Simulation summary

Task: estimate the r²SCAN with spin–orbit coupling + Boltzmann transport result for the Lu-Cu compound LuCu2 (space group #74) (remark: the same calculation in r2SCAN missed its lab check).
Answer: phonon-limited resistivity at 673 K (along a) 31.3 μΩ cm, phonon-limited resistivity at 673 K (along b) 51.3 μΩ cm, phonon-limited resistivity at 673 K (along c) 66.6 μΩ cm and phonon-limited resistivity at 673 K (averaged over directions) 45.1 μΩ cm